Compound & Case & Functional & Remark & Result \\
\hline
the gas-phase reaction CH2CCHNH2 → CHCCHNH2 + H & - & optB88-vdW//PBE0-D3(BJ) & not checked against measurements & ΔH$_{r}$(T = 298 K) 351.5 kJ/mol \\
the gas-phase reaction HfCl4 + SiH3OSiOSiH3 → Hf(SiCl(OSiH3)2)Cl3 & second reactant: a molecular model of a twofold Si, which is a silylene; surface modeled: silica & PW6B95-D3(BJ)//ωB97X-D3(BJ) & not checked against measurements; the new group bends back onto the metal, which a surface may not allow & ΔH$_{r}$(T = 298 K) -51.1 kJ/mol \\
the gas-phase protolysis SiH(CH3)3 + CH3CH2OH → Si(CH3)3(OCH2CH3) + H2 & - & PW6B95-D3(BJ)//ωB97X-D3(BJ) & - & ΔH$_{r}$(T = 298 K) -96.3 kJ/mol \\
the gas-phase ligand exchange MoH(O)2Br + BH3 → MoH2(O)2 + BH2Br & - & CCSD(T)//ωB97X-D3(BJ) & not checked against measurements & ΔH$_{r}$(T = 298 K) 70.8 kJ/mol \\
the gas-phase silylation RuOF4 + Si2Cl6 → RuO(SiCl3)F3 + SiCl3F & - & ωB97M-V//ωB97X-D3(BJ) & not checked against measurements; a species has a lower, rearranged form & ΔH$_{r}$(T = 298 K) -245.4 kJ/mol; ΔG$_{r}$ at 1 bar and 100 °C -252.2 kJ/mol; ΔG$_{r}$ at 1 bar and 200 °C -254.3 kJ/mol; ΔG$_{r}$ at 1 bar and 300 °C -256.5 kJ/mol; ΔG$_{r}$ at 1 bar and 400 °C -258.8 kJ/mol \\
ligand-exchange pathway from PtF$_{6}$ + SiH$_{2}$Cl$_{2}$ to PtHF$_{5}$ + SiHCl$_{2}$F in the gas phase & - & ωB97M-V//ωB97X-D3(BJ) & not checked against measurements; a species has a lower, rearranged form; strong spin-orbit coupling is left out & ΔH$_{r}$(T = 298 K) -255.4 kJ/mol; ΔG$_{r}$ at 1 bar and 100 °C -272.0 kJ/mol; ΔG$_{r}$ at 1 bar and 200 °C -276.4 kJ/mol; ΔG$_{r}$ at 1 bar and 300 °C -280.7 kJ/mol; ΔG$_{r}$ at 1 bar and 400 °C -285.1 kJ/mol \\
ligand-exchange pathway from TiHF$_{3}$ + BH$_{3}$ to TiH$_{2}$F$_{2}$ + BH$_{2}$F in the gas phase & - & PW6B95-D3(BJ)//ωB97X-D3(BJ) & not checked against measurements & ΔH$_{r}$(T = 298 K) 63.6 kJ/mol \\
ligand-exchange pathway from BHCl$_{2}$ + SiH$_{4}$ to BH$_{2}$Cl + SiH$_{3}$Cl in the gas phase & - & r2SCAN-D4//ωB97X-D3(BJ) & not checked against measurements & ΔH$_{r}$(T = 298 K) 7.2 kJ/mol \\
the gas-phase oxidative addition Ir(Me-amd)(CO)2 + HI → IrH(Me-amd)I(CO)2 & Me-amd: N,N'-dimethylacetamidinate & r2SCAN-D4//ωB97X-D3(BJ) & the same calculation in ωB97M-V missed its lab check on transition metals' reaction enthalpies; the path may end in a higher isomer of the product & ΔH$_{r}$(T = 298 K) -112.3 kJ/mol \\
ligand-exchange pathway from HfF$_{4}$ + SiCl$_{4}$ to HfClF$_{3}$ + SiCl$_{3}$F in the gas phase & - & ωB97M-V//ωB97X-D3(BJ) & not checked against measurements & ΔH$_{r}$(T = 298 K) -29.9 kJ/mol; ΔG$_{r}$ at 1 bar and 100 °C -38.3 kJ/mol; ΔG$_{r}$ at 1 bar and 200 °C -40.5 kJ/mol; ΔG$_{r}$ at 1 bar and 300 °C -42.6 kJ/mol; ΔG$_{r}$ at 1 bar and 400 °C -44.6 kJ/mol \\
vapor-phase conversion of Si(CH$_{3}$)$_{3}$(N(CH$_{3}$)$_{2}$) to SiH(CH$_{3}$)$_{2}$(N(CH$_{3}$)$_{2}$) through ligand exchange with GeH$_{4}$ (coproduct GeH$_{3}$CH$_{3}$) & - & PW6B95-D3(BJ)//ωB97X-D3(BJ) & not checked against measurements & ΔH$_{r}$(T = 298 K) 18.2 kJ/mol \\
reaction of Ta(CH$_{3}$)(OH)$_{2}$Cl$_{2}$ with H$_{2}$O to form Ta(OH)$_{3}$Cl$_{2}$ and CH$_{4}$ in the gas phase & - & r2SCAN-D4//ωB97X-D3(BJ) & the same calculation in ωB97M-V missed its lab check on transition metals' reaction enthalpies & ΔH$_{r}$(T = 298 K) -144.4 kJ/mol \\
gas-phase reaction WCl5 + Si(OSiH3)3 → WCl4 + SiCl(OSiH3)3 & second reactant: a molecular model of an E′ centre, which is a threefold Si with an unpaired electron; surface modeled: silica & PW6B95-D3(BJ)//ωB97X-D3(BJ) & not checked against measurements; strong spin-orbit coupling is left out & ΔH$_{r}$(T = 298 K) -234.5 kJ/mol \\
formation of Rh(PF$_{3}$)$_{4}$ and CH$_{4}$ from RhH(PF$_{3}$)$_{4}$ and CH$_{3}$ via gas-phase abstraction & - & r2SCAN-D4//ωB97X-D3(BJ) & the same calculation in ωB97M-V missed its lab check on transition metals' reaction enthalpies & ΔH$_{r}$(T = 298 K) -105.6 kJ/mol \\
gas-phase protolysis WH2Cp2 + HN(CH3)2 → WH(N(CH3)2)Cp2 + H2 & - & r2SCAN-D4//ωB97X-D3(BJ) & the same calculation in ωB97M-V missed its lab check on transition metals' reaction enthalpies & ΔH$_{r}$(T = 298 K) 31.5 kJ/mol \\
gas-phase abstraction Pt(MeCp)(CH3)3 + O → Pt(MeCp)(CH2)(CH3)2 + OH & - & r2SCAN-D4//ωB97X-D3(BJ) & the same calculation in ωB97M-V missed its lab check on transition metals' reaction enthalpies & ΔH$_{r}$(T = 298 K) -40.2 kJ/mol \\
the gas-phase protolysis Ni(Me-amd)2 + HCOOH → Ni(Me-amd)(HCOO) + HMe-amd & HMe-amd: N,N'-dimethylacetamidine, Me-amd: N,N'-dimethylacetamidinate & PW6B95-D3(BJ)//ωB97X-D3(BJ) & the same calculation in ωB97M-V missed its lab check on transition metals' reaction enthalpies; spin-contaminated & ΔH$_{r}$(T = 298 K) -17.2 kJ/mol \\
gas-phase protolysis Al(CH$_{3}$CH(CH$_{3}$)O)(CH$_{3}$)$_{2}$ + HBr → Al(CH$_{3}$)$_{2}$Br + CH$_{3}$CH(CH$_{3}$)OH & - & ωB97M-V//ωB97X-D3(BJ) & - & ΔH$_{r}$(T = 298 K) -25.6 kJ/mol; ΔG$_{r}$ at 1 bar and 100 °C -33.1 kJ/mol; ΔG$_{r}$ at 1 bar and 200 °C -35.9 kJ/mol; ΔG$_{r}$ at 1 bar and 300 °C -38.7 kJ/mol; ΔG$_{r}$ at 1 bar and 400 °C -41.5 kJ/mol \\
ligand-exchange pathway from Ir(CH$_{2}$CHCH$_{2}$)(CO)$_{3}$ + Zn(C$_{2}$H$_{5}$)$_{2}$ to Ir(C$_{2}$H$_{5}$)(CO)$_{3}$ + Zn(CH$_{2}$CHCH$_{2}$)(C$_{2}$H$_{5}$) in the gas phase & - & PBE0-D3(BJ)//ωB97X-D3(BJ) & not checked against measurements & ΔH$_{r}$(T = 298 K) 52.7 kJ/mol \\
ligand-exchange pathway from SiHI$_{2}$CH$_{3}$ + Al(CH$_{3}$)$_{3}$ to SiI$_{2}$(CH$_{3}$)$_{2}$ + AlH(CH$_{3}$)$_{2}$ in the gas phase & - & PBE0-D3(BJ)//ωB97X-D3(BJ) & not checked against measurements & ΔH$_{r}$(T = 298 K) -12.7 kJ/mol \\
ligand-exchange pathway from VCl$_{4}$ + SiH$_{2}$I$_{2}$ to VCl$_{3}$I + SiH$_{2}$ClI in the gas phase & - & PBE0-D3(BJ)//ωB97X-D3(BJ) & not checked against measurements & ΔH$_{r}$(T = 298 K) -10.3 kJ/mol \\
formation of NbI$_{4}$ and SiCl$_{3}$I from NbI$_{5}$ and SiCl$_{3}$ via gas-phase abstraction & - & r2SCAN-D4//ωB97X-D3(BJ) & the same calculation in ωB97M-V missed its lab check on transition metals' reaction enthalpies & ΔH$_{r}$(T = 298 K) -152.4 kJ/mol \\
the gas-phase oxidative addition NiCl2 + SiH2Cl2 → Ni(SiH2Cl)Cl3 & - & PW6B95-D3(BJ)//ωB97X-D3(BJ) & the same calculation in ωB97M-V missed its lab check on transition metals' reaction enthalpies; a species has a lower, rearranged form; an atom bridges the metal and another atom in the product; a species is a high-lying quintet, not what would really form & ΔH$_{r}$(T = 298 K) 309.0 kJ/mol \\
reaction of RuH$_{2}$(O)F$_{2}$ with H$_{2}$ to form RuH$_{3}$(O)F and HF in the gas phase & - & r2SCAN-D4//ωB97X-D3(BJ) & the same calculation in ωB97M-V missed its lab check on transition metals' reaction enthalpies; a species has a lower, rearranged form & ΔH$_{r}$(T = 298 K) -20.2 kJ/mol \\
ligand-exchange pathway from ReF$_{6}$ + SiH(CH$_{3}$)$_{3}$ to ReHF$_{5}$ + SiF(CH$_{3}$)$_{3}$ in the gas phase & - & ωB97M-V//ωB97X-D3(BJ) & not checked against measurements; strong spin-orbit coupling is left out & ΔH$_{r}$(T = 298 K) -73.0 kJ/mol; ΔG$_{r}$ at 1 bar and 100 °C -81.7 kJ/mol; ΔG$_{r}$ at 1 bar and 200 °C -84.1 kJ/mol; ΔG$_{r}$ at 1 bar and 300 °C -86.4 kJ/mol; ΔG$_{r}$ at 1 bar and 400 °C -88.8 kJ/mol \\
vapor-phase protolysis MoOF₄ + (CH₃)₂NNH₂ -> MoO(CH₃N(CH₃)NH)F₃ + HF & - & PBE0-D3(BJ)//ωB97X-D3(BJ) & the same calculation in ωB97M-V missed its lab check on transition metals' reaction enthalpies & ΔH$_{r}$(T = 298 K) -31.3 kJ/mol \\
gas-phase silylation reaction Ru(CH$_{2}$CHCH$_{2}$)$_{2}$(cod) + SiH$_{4}$ ⟶ Ru(CH$_{2}$CHCH$_{2}$)(SiH$_{3}$)(cod) + CH$_{3}$CHCH$_{2}$ & cod: 1,5-cyclooctadiene & PW6B95-D3(BJ)//ωB97X-D3(BJ) & not checked against measurements & ΔH$_{r}$(T = 298 K) 15.7 kJ/mol \\
the gas-phase ligand exchange PtHCl(CO)2 + SiH4 → PtH2(CO)2 + SiH3Cl & - & r2SCAN-D4//ωB97X-D3(BJ) & not checked against measurements & ΔH$_{r}$(T = 298 K) -42.0 kJ/mol \\
reaction of W(CH$_{3}$)$_{4}$(NH$_{2}$)$_{2}$ with NH$_{3}$ to form W(CH$_{3}$)$_{3}$(NH$_{2}$)$_{3}$ and CH$_{4}$ in the gas phase & - & r2SCAN-D4//ωB97X-D3(BJ) & the same calculation in ωB97M-V missed its lab check on transition metals' reaction enthalpies & ΔH$_{r}$(T = 298 K) -105.5 kJ/mol \\
gas-phase oxidative addition Ru(chd)(CO)2 + PH3 → RuH(PH2)(chd)(CO)2 & chd: 1,3-cyclohexadiene & PW6B95-D3(BJ)//ωB97X-D3(BJ) & the same calculation in ωB97M-V missed its lab check on transition metals' reaction enthalpies; a species has a lower, rearranged form; the path may end in a higher isomer of the product & ΔH$_{r}$(T = 298 K) -68.0 kJ/mol \\
the gas-phase protolysis Rh(hfac)(CO)2 + CH3OH → Rh(CH3O)(CO)2 + Hhfac & Hhfac: hexafluoroacetylacetone (enol), hfac: hexafluoroacetylacetonate & r2SCAN-D4//ωB97X-D3(BJ) & the same calculation in ωB97M-V missed its lab check on transition metals' reaction enthalpies & ΔH$_{r}$(T = 298 K) 150.8 kJ/mol \\